Calculated properties

Task: estimate the PET-OMat-S (machine-learned potential) result for Sc₄NiIr₃ (space group I4/mmm).
Answer: elastic modulus C44 70.92 GPa, Poisson's ratio (Hill) 0.324, longitudinal wave velocity of the polycrystalline aggregate 4.679 km s⁻¹, speed of sound (shear waves, polycrystal) 2.387 km s⁻¹ and elastic-constant Debye temperature T_D 311.7 K

Q: What does r²SCAN give for CaIn2P2 (space group R-3m)?
A: The ΔH_f is -0.77 eV atom⁻¹.

Q: What does PBEsol give for NaZnBN2 (space group I-4m2)?
A: The max. Γ phonon freq. (computed cell) is 1709 cm-1.

Task: estimate the PBEsol result for Ga₃AlP₂As₂ (space group R3m) (remark: doubtful).
Answer: total (electronic + ionic) dielectric constant 13.2

Task: estimate the SevenNet-0 (machine-learned potential) result for B19 NbPt (+1.6% uniaxial strain along [001]).
Answer: minimum optical phonon frequency ω_min at the Γ point (imaginary modes negative) 61.10 cm-1

Q: What does r²SCAN give for Ti4RhCu (space group P4/mmm)?
A: The DOS within ~0.2 eV of E_F is 0.531 states/eV per atom, the direction-averaged ω_p is 3.376 eV, the ħω_p,ab is 3.825 eV, the bulk resistivity × MFP, directional mean is 16.85 10⁻¹⁶ Ω m², the basal-plane ρλ is 12.96 10⁻¹⁶ Ω m² and the c-axis resistivity–mean free path product is 42.28 10⁻¹⁶ Ω m².

Q: What does HSE06 give for La3Ga2 (space group I4/mmm) (+3% biaxial strain in the (001) plane, other dimensions held)?
A: The DOS within ~0.2 eV of E_F is 0.975 states/eV per atom.

Q: What does rev-vdW-DF2 give for ilmenite-type lithium niobate (space group R3̄) (+1.5% shear strain between [1-100] and [11-20])?
A: The strain energy is 0.454 meV per atom and the shear stress τ is 0.865 GPa.

Q: What does MEAM (force field) give for Cu3Au-type PtNi₃ (+2% biaxial strain in the (110) plane) (remark: without LO-TO splitting)?
A: The top zone-centre optical mode is 270 cm-1.

Task: estimate the MS-PBEl result for LaNi₂As₂ (space group Fmmm).
Answer: DOS within ~0.4 eV of E_F 0.525 states/eV per atom

Task: estimate the PBEsol+DMFT result for TiPtGe (space group P-6m2).
Answer: largest screened d-shell local moment in the paramagnetic phase 0.152 Bohr magnetons, largest instantaneous d-shell moment m_inst 1.632 Bohr magnetons and quasiparticle mass renormalization 1.159

Q: What does PBEsol give for Sn3SeTe2 (space group P-3m1) (on the lattice of Ge3SeTe2)?
A: The average nearest-neighbour interatomic distance is 2.890 Å and the average distance from the Sn site to its first coordination shell is 2.905 Å.

Task: estimate the r²SCAN result for Pb₂TiNbO₆ (space group P4/mmm) (+2% biaxial strain in the (001) plane).
Answer: atomic volume 13.1 Å³ per atom

Task: estimate the r²SCAN result for TiMnSn₂O₈ (space group Immm).
Answer: magnetization M 0.25 μ_B/atom

Task: estimate the PET-MAD-S 1.6 (machine-learned potential) result for BaSrPCl (space group R3m) (remark: without LO-TO splitting).
Answer: top zone-centre optical mode 236 cm-1

Q: What does HSE06 give for Zr₅Ga (space group P4/mmm) (remark: without LO-TO splitting)?
A: The top zone-centre optical mode is 197 cm-1.

Task: estimate the PET-MAD-S 1.6 (machine-learned potential) result for Zr₄Zn₃AgIn₄ (space group Imm2).
Answer: max. Γ phonon freq. (computed cell) 212.6 cm-1

Task: estimate the HSE06 result for ordered InAs₀.₂₅Sb₀.₇₅ (space group R3m).
Answer: atomic volume 33.4 Å³ per atom

Task: estimate the BEEF-vdW result for ScAsTe (space group P4/nmm).
Answer: ΔH_f -0.93 eV atom⁻¹

Task: estimate the r²SCAN+rVV10 result for cupric oxide (space group P4₂/mmc).
Answer: DOS within ~0.2 eV of E_F 0.552 states/eV per atom and mean Fermi speed 2.975 10⁵ m/s

Q: What does optPBE-vdW give for WRh₂Al₃ (space group P4/mmm)?
A: The atomic volume is 14.2 Å³ per atom.

Q: What does SevenNet-l3i5 (machine-learned potential) give for Li₂BaSrSb₂ (space group P3̄m1)?
A: The Voigt–Reuss–Hill shear modulus is 16.63 GPa, the Young's modulus (Voigt–Reuss–Hill average) is 42.80 GPa, the elastic modulus C11 is 62.39 GPa, the elastic modulus C12 is 20.83 GPa, the elastic modulus C13 is 24.69 GPa and the elastic modulus C33 is 40.87 GPa.

Task: estimate the MACE-MPA-0 (machine-learned potential) result for LaIr2Ga2 (space group I4/mmm).
Answer: minimum optical phonon frequency ω_min at the Γ point (imaginary modes negative) 67.92 cm-1

Q: What does MS2 give for BaPtAl₂ (space group R3m)?
A: The atomic volume is 25.2 Å³ per atom.

Q: What does rVV10 give for lutetium sulfide (space group Pnma) (on the lattice of Sb2S3)?
A: The minimum optical phonon frequency ω_min at the Γ point (imaginary modes negative) is -37.86 cm-1.

Task: estimate the HISS result for SrMgS2O8 (space group R-3) (-1.5% biaxial strain in the (0001) plane).
Answer: minimum optical phonon frequency ω_min at the Γ point (imaginary modes negative) 91.61 cm-1

Task: estimate the r²SCAN result for BiSeO (space group I4/mmm) (remark: without LO-TO splitting).
Answer: top zone-centre optical mode 399 cm-1

Task: estimate the r²SCAN+rVV10 result for FeC₂N₂S₂ (space group C2/m) (-0.75% uniaxial strain along [100]) (remark: not the ground state).
Answer: longest S bond length in the first coordination shell 1.640 Å and mean strain normal to the load axis 0.200 %

Q: What does SevenNet-l3i5+D3(BJ) (machine-learned potential) give for AgAuS (space group P21/m) (-1% biaxial strain in the (100) plane)?
A: The minimum optical phonon frequency ω_min at the Γ point (imaginary modes negative) is 20.23 cm-1.

Q: What does PBEsol give for HfCuSn (space group P6₃mc) (+1% uniaxial strain along [1-100]) (remark: without LO-TO splitting)?
A: The top zone-centre optical mode is 213 cm-1.

Task: estimate the LDA result for CdHgZnTe₃ (space group Imm2).
Answer: ΔH_f -0.30 eV atom⁻¹

Q: What does r²SCAN give for Hg₄SSe₂Te (space group R3m) (remark: without LO-TO splitting)?
A: The top zone-centre optical mode is 241 cm-1.